Calculated properties

orthorhombic CsNdZnTe3 [No. 63] | r2SCAN+rVV10 | particle elongation (Gibbs–Wulff construction): 1.13 | flatness of the equilibrium crystal shape: 1.44 | proportion of the equilibrium particle surface occupied by the dominant facet type: 38 % | average surface energy of the equilibrium crystal shape: 0.37 J/m² | E_f of a 5 nm nanoparticle: -1.194 eV per atom | Wulff crystal sphericity: 0.882
monoclinic La6Rh3Pd [No. 11] | r2SCAN+rVV10 | particle elongation (Gibbs–Wulff construction): 1.09 | flatness of the equilibrium crystal shape: 1.241 | proportion of the equilibrium particle surface occupied by the dominant facet type: 23 % | average surface energy of the equilibrium crystal shape: 0.89 J/m² | E_f of a 5 nm nanoparticle: -0.436 eV per atom | Wulff crystal sphericity: 0.92
ScNiGe [Pnma] | r2SCAN meta-GGA | particle elongation (Gibbs–Wulff construction): 1.12 | flatness of the equilibrium crystal shape: 1.12 | proportion of the equilibrium particle surface occupied by the dominant facet type: 33 % | average surface energy of the equilibrium crystal shape: 1.601 J/m² | E_f of a 5 nm nanoparticle: -0.652 eV per atom | Wulff crystal sphericity: 0.93
Hf2N [P42/mnm] | r2SCAN meta-GGA | particle elongation (Gibbs–Wulff construction): 1.04 | flatness of the equilibrium crystal shape: 1 | proportion of the equilibrium particle surface occupied by the dominant facet type: 49 % | average surface energy of the equilibrium crystal shape: 2.25 J/m² | E_f of a 5 nm nanoparticle: -1.100 eV per atom | Wulff crystal sphericity: 0.94
cubic ordered Mg0.75Cd0.25S [No. 215] | r2SCAN+rVV10 | particle elongation (Gibbs–Wulff construction): 1 | flatness of the equilibrium crystal shape: 1 | proportion of the equilibrium particle surface occupied by the dominant facet type: 100 % | average surface energy of the equilibrium crystal shape: 0.729 J/m² | E_f of a 5 nm nanoparticle: -1.287 eV per atom | Wulff crystal sphericity: 0.90
triclinic Na2Ni(CN)4·3H2O [No. 2] | r2SCAN meta-GGA | particle elongation (Gibbs–Wulff construction): 1.09 | flatness of the equilibrium crystal shape: 2.14 | proportion of the equilibrium particle surface occupied by the dominant facet type: 19 % | average surface energy of the equilibrium crystal shape: 0.22 J/m² | E_f of a 5 nm nanoparticle: -0.528 eV per atom | Wulff crystal sphericity: 0.80
Hf4SiC2 [Cmcm] | r2SCAN meta-GGA | particle elongation (Gibbs–Wulff construction): 1.09 | flatness of the equilibrium crystal shape: 1.025 | proportion of the equilibrium particle surface occupied by the dominant facet type: 53 % | average surface energy of the equilibrium crystal shape: 2.09 J/m² | E_f of a 5 nm nanoparticle: -0.625 eV per atom | Wulff crystal sphericity: 0.89
rock-salt YBi [Fm-3m] | r2SCAN+rVV10 | particle elongation (Gibbs–Wulff construction): 1 | flatness of the equilibrium crystal shape: 1 | proportion of the equilibrium particle surface occupied by the dominant facet type: 100 % | average surface energy of the equilibrium crystal shape: 0.688 J/m² | E_f of a 5 nm nanoparticle: -0.941 eV per atom | Wulff crystal sphericity: 0.81
orthorhombic Sr5In2Bi6 [No. 55] | r2SCAN+rVV10 | particle elongation (Gibbs–Wulff construction): 1.1 | flatness of the equilibrium crystal shape: 1.3 | proportion of the equilibrium particle surface occupied by the dominant facet type: 35 % | average surface energy of the equilibrium crystal shape: 0.60 J/m² | E_f of a 5 nm nanoparticle: -0.687 eV per atom | Wulff crystal sphericity: 0.93
rock-salt MgSe [Fm-3m] | r2SCAN+rVV10 | particle elongation (Gibbs–Wulff construction): 1 | flatness of the equilibrium crystal shape: 1 | average surface energy of the equilibrium crystal shape: 0.527 J/m² | E_f of a 5 nm nanoparticle: -1.374 eV per atom
rhombohedral iridium(VI) oxide [No. 167] | r2SCAN meta-GGA (remark: with most of the surface rearranged) | particle elongation (Gibbs–Wulff construction): 1.12 | flatness of the equilibrium crystal shape: 1 | proportion of the equilibrium particle surface occupied by the dominant facet type: 51 % | average surface energy of the equilibrium crystal shape: 1.01 J/m² | E_f of a 5 nm nanoparticle: -0.522 eV per atom | Wulff crystal sphericity: 0.93
LiCoAs [P4/nmm] | r2SCAN+rVV10 | particle elongation (Gibbs–Wulff construction): 1 | flatness of the equilibrium crystal shape: 2.12 | proportion of the equilibrium particle surface occupied by the dominant facet type: 42 % | average surface energy of the equilibrium crystal shape: 0.988 J/m² | E_f of a 5 nm nanoparticle: -0.336 eV per atom | Wulff crystal sphericity: 0.86
tetragonal Zr2Sb [No. 139] | r2SCAN meta-GGA | particle elongation (Gibbs–Wulff construction): 1 | flatness of the equilibrium crystal shape: 1 | proportion of the equilibrium particle surface occupied by the dominant facet type: 60 % | average surface energy of the equilibrium crystal shape: 1.33 J/m² | E_f of a 5 nm nanoparticle: -0.498 eV per atom | Wulff crystal sphericity: 0.92
FeB-type zirconium monogermanide | r2SCAN meta-GGA | particle elongation (Gibbs–Wulff construction): 1.13 | flatness of the equilibrium crystal shape: 1.01 | proportion of the equilibrium particle surface occupied by the dominant facet type: 45 % | average surface energy of the equilibrium crystal shape: 1.365 J/m² | E_f of a 5 nm nanoparticle: -0.660 eV per atom | Wulff crystal sphericity: 0.90
hexagonal Hf5PdSb3 [No. 193] | r2SCAN meta-GGA | particle elongation (Gibbs–Wulff construction): 1.17 | flatness of the equilibrium crystal shape: 1 | proportion of the equilibrium particle surface occupied by the dominant facet type: 53 % | average surface energy of the equilibrium crystal shape: 1.288 J/m² | E_f of a 5 nm nanoparticle: -0.398 eV per atom | Wulff crystal sphericity: 0.94
α-manganese monoarsenide | r2SCAN meta-GGA | particle elongation (Gibbs–Wulff construction): 1 | flatness of the equilibrium crystal shape: 1.08 | proportion of the equilibrium particle surface occupied by the dominant facet type: 42 % | average surface energy of the equilibrium crystal shape: 0.857 J/m² | E_f of a 5 nm nanoparticle: -0.328 eV per atom | Wulff crystal sphericity: 0.94
half-Heusler yttrium palladium bismuthide | r2SCAN meta-GGA | particle elongation (Gibbs–Wulff construction): 1 | flatness of the equilibrium crystal shape: 1 | proportion of the equilibrium particle surface occupied by the dominant facet type: 50 % | average surface energy of the equilibrium crystal shape: 1.094 J/m² | E_f of a 5 nm nanoparticle: -0.836 eV per atom | Wulff crystal sphericity: 0.94
orthorhombic Sc6AsS4 [No. 63] | r2SCAN meta-GGA | particle elongation (Gibbs–Wulff construction): 1.16 | flatness of the equilibrium crystal shape: 1.052 | proportion of the equilibrium particle surface occupied by the dominant facet type: 50 % | average surface energy of the equilibrium crystal shape: 0.88 J/m² | E_f of a 5 nm nanoparticle: -1.694 eV per atom | Wulff crystal sphericity: 0.88
YSc2N3 [P-3m1] | r2SCAN meta-GGA | particle elongation (Gibbs–Wulff construction): 1 | flatness of the equilibrium crystal shape: 1 | proportion of the equilibrium particle surface occupied by the dominant facet type: 100 % | average surface energy of the equilibrium crystal shape: 1.187 J/m² | E_f of a 5 nm nanoparticle: -1.915 eV per atom | Wulff crystal sphericity: 0.81
Fe2Zn5 [P4/mbm] | r2SCAN meta-GGA | particle elongation (Gibbs–Wulff construction): 1.02 | flatness of the equilibrium crystal shape: 1 | proportion of the equilibrium particle surface occupied by the dominant facet type: 30 % | average surface energy of the equilibrium crystal shape: 1.44 J/m² | E_f of a 5 nm nanoparticle: 0.179 eV per atom | Wulff crystal sphericity: 0.95
rhombohedral Li4Fe3GaO8 [No. 166] | r2SCAN+U+rVV10 | particle elongation (Gibbs–Wulff construction): 1 | flatness of the equilibrium crystal shape: 1.09 | average surface energy of the equilibrium crystal shape: 1.07 J/m² | E_f of a 5 nm nanoparticle: -1.917 eV per atom
trigonal BiSb2Te3 [No. 164] | r2SCAN+D4 | particle elongation (Gibbs–Wulff construction): 1 | flatness of the equilibrium crystal shape: 3.01 | proportion of the equilibrium particle surface occupied by the dominant facet type: 59 % | average surface energy of the equilibrium crystal shape: 0.25 J/m² | E_f of a 5 nm nanoparticle: -0.074 eV per atom | Wulff crystal sphericity: 0.74
tetragonal Hf3Tc2In [No. 123] | r2SCAN meta-GGA | particle elongation (Gibbs–Wulff construction): 1 | flatness of the equilibrium crystal shape: 1.429 | proportion of the equilibrium particle surface occupied by the dominant facet type: 29 % | average surface energy of the equilibrium crystal shape: 2.00 J/m² | E_f of a 5 nm nanoparticle: -0.203 eV per atom | Wulff crystal sphericity: 0.93
hydroxylborite (Mg3(BO3)(OH)3) | r2SCAN meta-GGA (remark: with most of the surface rearranged) | particle elongation (Gibbs–Wulff construction): 1.101 | flatness of the equilibrium crystal shape: 1 | proportion of the equilibrium particle surface occupied by the dominant facet type: 59 % | average surface energy of the equilibrium crystal shape: 0.61 J/m² | E_f of a 5 nm nanoparticle: -2.256 eV per atom | Wulff crystal sphericity: 0.92
pyrochlore La2Hf2O7 [Fd-3m] | r2SCAN+rVV10 | particle elongation (Gibbs–Wulff construction): 1 | flatness of the equilibrium crystal shape: 1 | average surface energy of the equilibrium crystal shape: 1.46 J/m² | E_f of a 5 nm nanoparticle: -3.733 eV per atom | Wulff crystal sphericity: 0.921
tetragonal potassium tetraperoxotantalate(V) [No. 121] | r2SCAN meta-GGA | particle elongation (Gibbs–Wulff construction): 1 | flatness of the equilibrium crystal shape: 1.17 | proportion of the equilibrium particle surface occupied by the dominant facet type: 68 % | average surface energy of the equilibrium crystal shape: 0.37 J/m² | E_f of a 5 nm nanoparticle: -1.528 eV per atom | Wulff crystal sphericity: 0.92
orthorhombic Hf3BN2 [No. 71] | r2SCAN meta-GGA | particle elongation (Gibbs–Wulff construction): 1.01 | flatness of the equilibrium crystal shape: 1.006 | average surface energy of the equilibrium crystal shape: 1.67 J/m² | E_f of a 5 nm nanoparticle: -1.379 eV per atom | Wulff crystal sphericity: 0.81
Na2HgPb [Cmcm] | r2SCAN+rVV10 | particle elongation (Gibbs–Wulff construction): 1 | flatness of the equilibrium crystal shape: 1.168 | proportion of the equilibrium particle surface occupied by the dominant facet type: 26 % | average surface energy of the equilibrium crystal shape: 0.45 J/m² | E_f of a 5 nm nanoparticle: -0.123 eV per atom | Wulff crystal sphericity: 0.94
Y4As3S [I4/mmm] | r2SCAN meta-GGA | particle elongation (Gibbs–Wulff construction): 1.05 | flatness of the equilibrium crystal shape: 1 | average surface energy of the equilibrium crystal shape: 0.725 J/m² | E_f of a 5 nm nanoparticle: -1.809 eV per atom | Wulff crystal sphericity: 0.81
orthorhombic Bi4Cu4Se9 [No. 62] | r2SCAN+rVV10 | particle elongation (Gibbs–Wulff construction): 1.171 | proportion of the equilibrium particle surface occupied by the dominant facet type: 36 % | average surface energy of the equilibrium crystal shape: 0.48 J/m²
rhombohedral Ti3N [No. 167] | r2SCAN meta-GGA | particle elongation (Gibbs–Wulff construction): 1.1 | flatness of the equilibrium crystal shape: 1 | average surface energy of the equilibrium crystal shape: 2.315 J/m² | E_f of a 5 nm nanoparticle: -0.816 eV per atom | Wulff crystal sphericity: 0.96
orthorhombic ZrVW [No. 74] | r2SCAN meta-GGA | particle elongation (Gibbs–Wulff construction): 1.02 | flatness of the equilibrium crystal shape: 1.01 | proportion of the equilibrium particle surface occupied by the dominant facet type: 29 % | average surface energy of the equilibrium crystal shape: 2.546 J/m² | E_f of a 5 nm nanoparticle: 0.276 eV per atom | Wulff crystal sphericity: 0.97